When a Si atom (bonded to F and 3 C) of intact adsorbed SiMe3F on Ir(111)-(2×2) with 0.25 ML of O in fcc sites (coverage 0.98 per nm²) is calculated with RPBE ΔSCF on r2SCAN+rVV10 geometries (remark: not checked against measurements; the hole is probably overscreened in this small cell), the core-level Si 2p3/2 binding-energy shift (relative to Si bonded to F and 3 C in gaseous SiMe3F, after adding the adsorbate-free surface's work function) is -0.38 eV.